Simulation summary

| compound | symmetry | method | result |
|---|---|---|---|
| ScLiTeSe | No. 156 | hybrid DFT (HSE06) | calculated minimum direct energy gap 2.37 eV; calculated SOC-corrected band gap 1.53 eV |
| CsCl-type potassium hydride | - | hybrid DFT (HSE06) | calculated minimum direct energy gap 4.69 eV |
| Cu$_{2}$SrGeSe$_{4}$ | No. 40 | hybrid DFT (HSE06) | calculated minimum direct energy gap 1.85 eV |
| MgAl$_{2}$P$_{2}$ (magnesium aluminum phosphide) | No. 194 | hybrid DFT (HSE06) | calculated minimum direct energy gap 2.19 eV |